Calculated properties

compound & space group & system & theory & result \\
\hline
TiZrSe3Te & No. 6 & - & rVV10 & density of states within about 0.4 eV of the Fermi level 0.385 states/eV per atom \\
ordered Ta0.625Nb0.375C & No. 123 & - & AM05 & density of states within about 0.4 eV of the Fermi level 0.336 states/eV per atom \\
HfZrSn2S8 & I-4m2 & - & HSE & volume 23.5 Å³ per atom \\
BaAsF & Cmcm & (001) surface, 10.8 Å film & SevenNet-l3i5 (machine-learned potential) & surface energy 0.28 J/m² \\